DFT results

optB88-vdW run on L12 MnPt3 (Pm-3m, cubic), magnetic moments reversed on every other (110) plane finished: magnetic moment = 0.00 μ_B/atom [measured: MnPt3 (Cu3Au type, Pm-3m): saturation moment per atom 1.03 μB (77 K)]
r2SCAN+rVV10 run on Mo2SSeTe2 (P3m1, trigonal), ε_biax = -2% in the (0001) plane finished: calculated smallest valence-to-conduction band gap at the same k-point = 0.468 eV